Computed values

Compound & Case & Method & Remark & Result \\
\hline
CH2 adsorbed on Si-terminated PtSi(011) (axes b < a < c) precovered with 15.8 Si per nm² & 1.58 nm² cell & RPBE//rev-vdW-DF2 & the same calculation in rev-vdW-DF2 missed its lab check on clean surfaces; the search may have missed a lower arrangement of the layer & formation energy ΔE$_f$ with respect to gaseous CH$_4$ and H$_2$ 0.75 eV \\
CCHCHCHCHC adsorbed on Ir(100) & - & optB88-vdW//rev-vdW-DF2 & the same calculation in rev-vdW-DF2 missed its lab check & formation energy ΔE$_f$ with respect to gaseous CH$_4$ and H$_2$ 5.52 eV \\
Zn_Al point defect close to the interface of amorphous Al$_2$O$_3$ on amorphous InGaZnO$_4$ & 0.4 Å into the amorphous Al2O3 from interface 2, at a site bonded to 4 O, Fermi level at the VBM of amorphous InGaZnO4, against hcp Zn and fcc Al & HSE06 & one site in one model; a hybrid's energy for a metal is a doubtful reference; not checked against measurements & E$_{form}$(q = +1) 4.76 eV; E$_{form}$(q = -1) 7.16 eV \\
SiHCl2 adsorbed on Si-terminated IrSi(011) (axes b < a < c) precovered with 7.6 Si per nm² & 1.57 nm² cell & rev-vdW-DF2 & this method missed its lab check on clean surfaces; a pose with a barely broken bond is lower; an adsorbed state may be short-lived & formation energy referenced to gas-phase HCl, SiH$_4$ and H$_2$ -2.49 eV; change in adsorption energy relative to the clean surface (positive = weaker binding) 0.82 eV \\
Cl at an interstitial site in amorphous Ga-Zn oxide (Ga:Zn = 1:5 at. ratio) & at a site where it rests at charge -1 as a chloride ion, with Cl bonded to Zn at 2.35 Å, Zn at 2.47 Å, Fermi level at the conduction band minimum, against ½Cl2 & DD-PBE0 & a learned potential made the glass; not checked against measurements; one site in one model; includes a lasting rearrangement of the glass & E$_{form}$, charge state -1 -1.29 eV \\
Al(dmap)I adsorbed on Al-terminated Ni2Al3(10-11) & dmap: 1-dimethylamino-2-propoxide & r²SCAN+rVV10//rev-vdW-DF2 & the same calculation in rev-vdW-DF2 missed its lab check & ΔE$_f$ relative to Al(s), CH$_4$(g), H$_2$O(g), NH$_3$(g), HI(g) and H$_2$(g) 0.43 eV \\
adsorbed CHCHC(CC)CC on Al/Ru-terminated RuAl(110) & - & optB88-vdW//rev-vdW-DF2 & the same calculation in rev-vdW-DF2 missed its lab check & formation energy ΔE$_f$ with respect to gaseous CH$_4$ and H$_2$ 9.70 eV \\
a Si vacancy near the interface of pseudomorphic Ge on Si(001) & 7.5 Å into the Si from interface 1, at a site bonded to 4 Si, Fermi level at the VBM of Ge, against Si & HSE06 & one site in one model; not checked against measurements & E$_{form}$(q = 0) 4.15 eV; E$_{form}$(q = -1) 3.94 eV; E$_{form}$(q = -2) 3.83 eV \\